Calculated properties

monoclinic TaWS4 (Cm, No. 8), ultrathin sheet, thickness of 2 layers / PBE+D3(BJ) / D(E) averaged from about 0.2 eV below to about 0.2 eV above EF 0.414 states/eV per atom
orthorhombic IrNiSi2 (Pmn2_1, No. 31) / r²SCAN / D(E) averaged from about 0.2 eV below to about 0.2 eV above EF 0.160 states/eV per atom
tetragonal Co2GaAl (P4/mmm, No. 123), (110) slab, 10.1 Å slab / PBE / D(E) averaged from about 0.2 eV below to about 0.2 eV above EF 0.647 states/eV per atom
cubic Fe (Fm-3m, No. 225), (111) slab, 13.8 Å slab / SCAN (remark: doubtful) / D(E) averaged from about 0.2 eV below to about 0.2 eV above EF 1.711 states/eV per atom
trigonal TiAl (P-3m1, No. 164), (10-10) slab, 10.2 Å slab / r²SCAN / D(E) averaged from about 0.2 eV below to about 0.2 eV above EF 0.909 states/eV per atom
gupeiite (Fe3Si), (110) slab, 5.9 Å slab / PBEsol / D(E) averaged from about 0.2 eV below to about 0.2 eV above EF 0.922 states/eV per atom / spin polarisation in the vicinity of the Fermi level -35.06 % / highest spin moment of any atom 2.544 μB
rhombohedral ZrNbCN (R3m, No. 160) / PBE / D(E) averaged from about 0.2 eV below to about 0.2 eV above EF 0.327 states/eV per atom / average vF 6.767 10⁵ m/s
rhombohedral Pt3Se4S2 (R3, No. 146) / optB88-vdW (remark: doubtful: it relaxed to a cell whose proportions differ from the given one's by over 8%) / D(E) averaged from about 0.2 eV below to about 0.2 eV above EF 0.082 states/eV per atom
C40 NbSi2 (P6222), (0001) surface, 4.4 Å film / LDA / D(E) averaged from about 0.2 eV below to about 0.2 eV above EF 0.560 states/eV per atom
NiAs-type TiS / PBE / D(E) averaged from about 0.2 eV below to about 0.2 eV above EF 0.561 states/eV per atom
rhombohedral CoFe (R-3m, No. 166), (10-10) slab, 5.7 Å slab / PBE / D(E) averaged from about 0.2 eV below to about 0.2 eV above EF 1.092 states/eV per atom / spin polarisation in the vicinity of the Fermi level -61.97 % / highest spin moment of any atom 2.733 μB
trigonal Pt2Ni (P-3m1, No. 164), (0001) slab, 6.5 Å slab / LDA / D(E) averaged from about 0.2 eV below to about 0.2 eV above EF 1.628 states/eV per atom / spin polarisation in the vicinity of the Fermi level -70.16 % / highest spin moment of any atom 0.966 μB